DFT results

| Compound | Symmetry | System | Method | Remark | Result |
|---|---|---|---|---|---|
| amorphous SiO2 with 4.1 OH per nm² | - | reaction O-[C5H13O2Si]* + Ru(EtCp)(dmpd) → O-Ru(EtCp)* + [C5H13O2Si]dmpd (Ru(EtCp)(dmpd) = (2,4-dimethylpentadienyl)(ethylcyclopentadienyl)ruthenium) at a full inhibitor layer of trimethoxy(propyl)silane (bound by Si(nPr)(OMe)3 + H* → SiC5H13O2* + CH4O; 2.8 per nm²), less one molecule per cell,, 1.45 nm² cell, gas at 10 Pa | transition-state theory on optB88-vdW//r2SCAN+rVV10 | not checked against measurements; a higher saddle may lie on the way; from a constrained structure, not a true saddle; one patch of a glass that a learned potential made; the slab has a lower form; with estimated vibrations | log10 of the forward rate constant from the adsorbed state (s⁻¹) at 250 °C -16.1 |
| 1,3-dimethylimidazol-2-ylidene adsorbed on W(110), with half a layer of O in threefold hollows (2×1) | - | coverage 0.88 per nm², intact | r2SCAN+rVV10 | - | shortest adsorbate–surface C–W distance 2.29 Å; maximum adsorption-induced C–H bond length change 0.020 Å; maximum adsorption-induced C–N bond length change 0.015 Å |
| tungstenite (S2W) | P63/mmc | Ga at the W position | hybrid DFT (HSE06) | - | minimum Ga–S interatomic distance in charge state 0 2.43 Å; Ga off-site displacement, q = 0 0.05 Å; minimum Ga–S interatomic distance in charge state -1 2.41 Å; Ga off-site displacement, q = -1 0.03 Å; minimum Ga–S interatomic distance in charge state -2 2.40 Å; Ga off-site displacement, q = -2 0.04 Å |
| transformation of HF plus Si(OH)(GeH3)3 into SiF(OH)(GeH3)2 plus GeH4 under aqueous conditions | - | 1 molar in pure water, molecules treated as undissociated, explicit solvent omitted | LC-ωPBE-D3(BJ)/SMD//B3LYP-D4 | checked against only a few measurements; the continuum hydrates HF too weakly | Gibbs free energy of reaction at 25 °C -108.9 kJ mol⁻¹ |
| Si(110) surface with its remaining dangling bonds terminated by H | - | reaction Ge2H6(g) → GeH3* + GeH3* (dissociative adsorption) at two top atoms that surface each other across a trough (bare Si and bare Si), A = 1.25 nm² per surface cell | RPBE//r2SCAN+rVV10 | not checked against measurements | E_ads before reaction (negative = bound) 0.24 eV; product energy referenced to the separated reactants -1.52 eV |
| a single Bi adatom on Co(0001) | - | - | transition-state theory on r2SCAN+rVV10 with RPBE's prefactor | this method missed its lab check on barriers; the program warned about an electronic state; only a scale, as the barrier is under 3 kT | jump rate per path along the easiest diffusion direction at 25 °C 8e+10 s⁻¹; jump rate per path along the easiest diffusion direction at 100 °C 1.2e+11 s⁻¹; jump rate per path along the easiest diffusion direction at 250 °C 2.1e+11 s⁻¹; jump rate per path along the easiest diffusion direction at 400 °C 2.7e+11 s⁻¹ |
| Si–N bond cleavage by F⁻ in the silicon nitride cluster model SiF3-NHSiH3 in aqueous solution | - | plus 3 explicit H2O, etchant conc. 1 M, proceeding associatively | PBE0-D3(BJ)/SMD//B3LYP-D4 | this method missed its lab check; the change with temperature is unreliable; ωB97M-V's Si-N barriers are far below those from measured etch rates | log10 of the pseudo-first-order Eyring rate constant per bond in s⁻¹ at 80 °C and 1 mol/L etchant 5.8 |
| AlCu (201) surface | C2/m | outer planes as cut: AlCu/Al/Cu2/Cu at depths of 0.0/0.1/0.7/0.8 Å, axes: 12.1 × 4.1 × 6.9 Å | rev-vdW-DF2 | not checked against measurements | surface energy γ (at mid-range chemical potentials) 1.44 J/m²; surface energy γ (Al-poor limit) 1.43 J/m²; surface energy γ (Al-rich limit) 1.46 J/m² |